Simulation summary

DFT (r2SCAN) gives the (100) Si5C surface (space group I-4m2) (3.6 Å film, hydrogen-capped) a computed VBM–CBM gap of 1.1 eV.